Computed values

- Cd6S2SeTe3 [No. 156]: PET-OMat-S (machine-learned potential) E_form -0.51 eV/atom
- Ti3S [No. 63]: MACE-MPA-0 (machine-learned potential) (remark: without LO-TO splitting) ω_max(Γ) 298 cm⁻¹
- Ba2Au3Si [No. 25]: PET-OMAD-S (machine-learned potential) E_form -0.62 eV/atom
- InSiTe3 [No. 162], +0.8% biaxial strain in the (0001) plane: HSE06+D3 theoretical smallest valence-to-conduction band gap at the same k-point 1.318 eV, strain energy 1.211 meV per atom, ⟨σ_∥⟩ (tension positive) 0.762 GPa
- Mn2AlPd9 [No. 164]: HSE06 E_form -0.59 eV/atom
- CoAu5 [No. 65]: vdW-DF2 (remark: not the ground state) E_form 0.12 eV/atom
- MgSc2GeO6 [No. 148]: HLE16 m_h* (harmonic average over directions) 4.417 m0
- Sr3Au2Mg2P4 [No. 164]: OFR2 E_form -1.02 eV/atom